r²SCAN predicts that YMoN3 in Cmcm has a vibrational free energy (50 K) of 73 meV/atom, a vibrational free energy (100 K) of 71 meV/atom, a vibrational free energy (200 K) of 63 meV/atom, a vibrational free energy (298 K) of 47 meV/atom, a vibrational free energy (600 K) of -35 meV/atom and a vibrational free energy (1000 K) of -198 meV/atom.
r²SCAN gives fcc palladium a vibrational free energy (50 K) of 25 meV/atom, a vibrational free energy (100 K) of 21 meV/atom, a vibrational free energy (200 K) of 0.0 meV/atom, a vibrational free energy (298 K) of -33 meV/atom, a vibrational free energy (600 K) of -178 meV/atom and a vibrational free energy (1000 K) of -430 meV/atom.
r²SCAN gives magnesium tungstate in P2/c a vibrational free energy (50 K) of 75 meV/atom, a vibrational free energy (100 K) of 74 meV/atom, a vibrational free energy (200 K) of 66 meV/atom, a vibrational free energy (298 K) of 51 meV/atom, a vibrational free energy (600 K) of -28 meV/atom and a vibrational free energy (1000 K) of -187 meV/atom.
r2SCAN+U predicts that Fe12O13 in P1 has a vibrational free energy (50 K) of 56 meV/atom, a vibrational free energy (100 K) of 54 meV/atom, a vibrational free energy (200 K) of 45 meV/atom, a vibrational free energy (298 K) of 28 meV/atom, a vibrational free energy (600 K) of -65 meV/atom and a vibrational free energy (1000 K) of -244 meV/atom.